DFT results

r2SCAN meta-GGA predicts that the (100) surface of Cu3Sn (Pmmn) (4.3 Å film) has an average DOS within approximately ±0.2 eV of the Fermi level of 0.516 states/eV per atom.
DFT (PBE) predicts that the (001) surface of MnP-type NiSi (Pnma) (11.2 Å film) has an average DOS within approximately ±0.2 eV of the Fermi level of 0.402 states/eV per atom.
DFT-LDA gives the (111) surface of Mo (Im-3m) (7.3 Å film) an average DOS within approximately ±0.2 eV of the Fermi level of 0.974 states/eV per atom.
DFT-LDA predicts that a (001) slab of CHf2N2Ti (I4/mmm, #139) (thickness t = 20.6 Å) has an average DOS within approximately ±0.2 eV of the Fermi level of 0.282 states/eV per atom.
rev-vdW-DF2 predicts that a (110) film of Ag2CdLi (roughly 9 angstroms thick) has an average DOS within approximately ±0.2 eV of the Fermi level of 0.386 states/eV per atom.
DFT (PBE) gives NbPt2 (Immm, #71) an average DOS within approximately ±0.2 eV of the Fermi level of 0.532 states/eV per atom and an average Fermi velocity of 6.276 10⁵ m/s.
AM05 predicts that V5S4 (I4/m) has an average DOS within approximately ±0.2 eV of the Fermi level of 0.594 states/eV per atom.
rev-vdW-DF2 gives a sheet of CdI2-type iron(II) bromide (5 ML) an average DOS within approximately ±0.2 eV of the Fermi level of 0.954 states/eV per atom, a spin polarization ratio near the Fermi energy of -100 % and a largest atomic spin magnetic moment of 3.452 μ_B.
revPBE gives a (100) slab of ordered Hf0.5Zr0.5Si (P21/m, #11) (thickness t = 10.6 Å) an average DOS within approximately ±0.2 eV of the Fermi level of 0.510 states/eV per atom.
optB88-vdW gives a (010) slab of Al3Cu2Ir (Cmmm, #65) (thickness t = 18.8 Å) an average DOS within approximately ±0.2 eV of the Fermi level of 0.317 states/eV per atom.
DFT-LDA predicts that Cl2ORu (Immm, #71) (remark: doubtful) has an average DOS within approximately ±0.2 eV of the Fermi level of 0.252 states/eV per atom.
DFT (PBEsol) predicts that a (110) slab of Ga2MnTi (Pmmm, #47) (thickness t = 6.6 Å) has an average DOS within approximately ±0.2 eV of the Fermi level of 0.802 states/eV per atom, a spin polarization ratio near the Fermi energy of -10.89 % and a largest atomic spin magnetic moment of 2.801 μ_B.
r²SCAN+rVV10 gives a (100) slab of FeLaSi (P4/nmm, #129) (thickness t = 6.1 Å) an average DOS within approximately ±0.2 eV of the Fermi level of 0.530 states/eV per atom, a spin polarization ratio near the Fermi energy of -18.27 % and a largest atomic spin magnetic moment of 2.007 μ_B.
r2SCAN meta-GGA gives a (001) film of AlPt (thickness ≈ 10 Å, Ga substituted for the outermost Al) an average DOS within approximately ±0.2 eV of the Fermi level of 0.257 states/eV per atom.
RPBE gives a (111) slab of Co3Mn (Pm-3m, #221) (thickness t = 5.9 Å) (remark: doubtful) an average DOS within approximately ±0.2 eV of the Fermi level of 1.775 states/eV per atom.
DFT-LDA predicts that a (110) slab of MoNW (I41md, #109) (thickness t = 4.5 Å) has an average DOS within approximately ±0.2 eV of the Fermi level of 0.979 states/eV per atom.
DFT (PBEsol) gives the (110) surface of Ta2V3CN4 (I4/mmm) (6.3 Å film) an average DOS within approximately ±0.2 eV of the Fermi level of 0.657 states/eV per atom.
DFT (PBEsol) predicts that a (001) slab of C3NbTa2 (Immm, #71) (thickness t = 4.8 Å) has an average DOS within approximately ±0.2 eV of the Fermi level of 0.693 states/eV per atom.
DFT (PBE) predicts that a (100) slab of ordered Ta0.5Nb0.5Se4 (P422, #89) (thickness t = 18.0 Å) has an average DOS within approximately ±0.2 eV of the Fermi level of 0.286 states/eV per atom.
DFT (PBE) gives the (001) surface of CoPd (Fd-3m) (3.8 Å film) an average DOS within approximately ±0.2 eV of the Fermi level of 1.105 states/eV per atom, a spin polarization ratio near the Fermi energy of -65.70 % and a largest atomic spin magnetic moment of 2.074 μ_B.
DFT (PBEsol) gives a (100) slab of CoCu (C2/m, #12) (thickness t = 12.1 Å) an average DOS within approximately ±0.2 eV of the Fermi level of 0.923 states/eV per atom, a spin polarization ratio near the Fermi energy of -62.36 % and a largest atomic spin magnetic moment of 1.617 μ_B.
vdW-DF-cx gives NbSSe (R3m) an average DOS within approximately ±0.2 eV of the Fermi level of 0.910 states/eV per atom and an average Fermi velocity of 2.261 10⁵ m/s.
DFT (PBEsol) gives a (010) slab of ordered NiGe0.5Si0.5 (Pmn21, #31) (thickness t = 15.7 Å) an average DOS within approximately ±0.2 eV of the Fermi level of 0.423 states/eV per atom.
DFT (PBEsol) predicts that the (11-20) surface of Si3C2Sn (P3m1) (7.0 Å film) has an average DOS within approximately ±0.2 eV of the Fermi level of 0.179 states/eV per atom.
r2SCAN meta-GGA gives Fe2Mn (P-3m1, #164) an average DOS within approximately ±0.2 eV of the Fermi level of 0.822 states/eV per atom, a spin polarization ratio near the Fermi energy of 46.83 % and a largest atomic spin magnetic moment of 2.457 μ_B.
DFT (PBE) gives a (110) slab of CoFe2Ni (P4/mmm, #123) (thickness t = 4.1 Å) an average DOS within approximately ±0.2 eV of the Fermi level of 0.733 states/eV per atom, a spin polarization ratio near the Fermi energy of -59.97 % and a largest atomic spin magnetic moment of 2.918 μ_B.
r2SCAN meta-GGA predicts that a (10-10) film of CuSn (thickness ≈ 7 Å, Al substituted for the outermost Sn) has an average DOS within approximately ±0.2 eV of the Fermi level of 0.418 states/eV per atom.
r2SCAN meta-GGA predicts that a (001) slab of MoTa6 (C2/m, #12) (thickness t = 14.5 Å) has an average DOS within approximately ±0.2 eV of the Fermi level of 0.998 states/eV per atom.
r2SCAN meta-GGA predicts that the (001) surface of In (Im-3m) (5.7 Å film) has an average DOS within approximately ±0.2 eV of the Fermi level of 0.566 states/eV per atom.
DFT (PBE) gives the (001) surface of rock-salt TiN (Fm-3m) (10.6 Å film) an average DOS within approximately ±0.2 eV of the Fermi level of 0.439 states/eV per atom.
vdW-DF-C09 gives a (110) slab of ordered Hf1.5Ti0.5CN (P4mm, #99) (thickness t = 9.1 Å) an average DOS within approximately ±0.2 eV of the Fermi level of 0.197 states/eV per atom.
DFT (PBEsol) predicts that Cu4Zn (I4/m) has an average DOS within approximately ±0.2 eV of the Fermi level of 0.295 states/eV per atom.